We ran DD-RSH-CAM on C on In's site in zinc-blende InP (space group F-43m) (remark: a charge may not be stable; this method missed its lab check) and found that its lowest thermodynamically stable charge state is -1 e. We ran r2SCAN with HSE06 band edges on the Zn interstitial in cubic Dy2O3 (remark: a lower state may be missing; a charge may not be stable) and found that its lowest thermodynamically stable charge state is -2 e. When interstitial Mn in 2H-WSe2 (space group P63/mmc) is calculated with r2SCAN+rVV10 with HSE06 band edges (remark: a lower state may be missing; a further charge may be stable; a charge may not be stable), the lowest thermodynamically stable charge state is -1 e. We ran HSE06 on the C interstitial in GaP (remark: a lower state may be missing; a charge may not be stable; this method missed its lab check) and found that its lowest thermodynamically stable charge state is -2 e. When Ag on the Ta site in B-Ta2O5 is calculated with DD-RSH-CAM (remark: a further charge may be stable), the lowest thermodynamically stable charge state is -4 e. When the Cr interstitial in As2Se3 (space group C2/m) is calculated with HSE06 (remark: a lower state may be missing; this method missed its lab check), the lowest thermodynamically stable charge state is 0.00 e. We ran DD-RSH-CAM on Cr on W's site in 2H-WS2 (space group P63/mmc) (remark: a charge may not be stable; this method missed its lab check) and found that its lowest thermodynamically stable charge state is -2 e. We ran HSE06 on Ge on the S site in 1T-HfS2 (remark: a charge may not be stable; a further charge may be stable) and found that its lowest thermodynamically stable charge state is -2 e. We ran DD-RSH-CAM on Li on Si's site in diamond cubic Si (space group Fd-3m) (remark: a charge may not be stable) and found that its lowest thermodynamically stable charge state is -2 e. We ran r2SCAN with HSE06 band edges on interstitial Ag in cubic Y2O3 (space group Ia-3) (remark: a lower state may be missing; the guest may have taken a host atom's site; the carriers may be the host's own; a further charge may be stable) and found that its lowest thermodynamically stable charge state is -1 e. When As on the Al site in Al3YN4 (space group Cm) (an ordered alloy, on the 2a site with 4 N neighbours at a mean 1.96 Å) is calculated with HSE06 (remark: a charge may not be stable), the lowest thermodynamically stable charge state is -4 e. We ran HSE06 on Ge on Zn's site in ZnTe (space group F-43m) (remark: a charge may not be stable; a further charge may be stable) and found that its lowest thermodynamically stable charge state is -2 e.